Sr3Al2As3P (C2)
functional: LDA
remark: doubtful: it includes the strain energy of another functional's geometry
mixing enthalpy with respect to C2/c Sr3Al2P4 and C2/c Sr3Al2As4: -6.937 meV/atom